When MnGeO4 (Cmmm, no. 65) is calculated with revPBE (remark: not the ground state), the highest spin moment of any atom is 2.733 Bohr magnetons.

We ran PBEsol on ZnSiPSb (Pmm2, no. 25) and found that its density of states N(E) averaged over approximately E_F ± 0.2 eV is 0.159 states/eV per atom and its avg. Fermi velocity v_F is 3.212 10⁵ m/s.

As measured, unstrained BaTiO3 (perovskite, P4mm) has a band gap of 3.3 eV (approximate). We ran GW (G0W0 from PBE) on BaTiO3 (Amm2) (+3% uniaxial strain along [010]) and found that its theoretical E_gap is 4.03 eV.

We ran PBEsol on Zr2Y2O5Se2 (I4/mmm, no. 139) (at p = 4 GPa) (remark: without LO-TO splitting) and found that its highest optical phonon frequency at Γ is 853 cm⁻¹.

When TiSiC2 (P3m1) is calculated with PET-OMAD-S (machine-learned potential), the volume per atom is 11.6 Å3/atom.

We ran PBEsol on Zn4Se2STe (Pm, no. 6) and found that its theoretical E_gap is 0.73 eV.

When In4P2BiSb (Cm) is calculated with PET-MAD-S 1.6 (machine-learned potential), the volume per atom is 30.8 Å3/atom.

We ran PBE on intermetallic NbMoCo6 (P-6m2, no. 187) and found that its degree of spin polarisation around E_F is 4.64 % and its highest spin moment of any atom is 0.437 Bohr magnetons.

When Mg2ZnO3 (Immm) is calculated with PBEsol, the static relative permittivity is 13.7.

When TaGe (F-43m) is calculated with RPBE, the volume per atom is 25.7 Å3/atom.

We ran LDA on rock-salt TmAs (Fm-3m) and found that its magnetic moment per atom is 0.86 μ_B/atom.

When intermetallic TiNbRu2 (Fm-3m, no. 225) is calculated with r2SCAN, the volume per atom is 15.1 Å3/atom.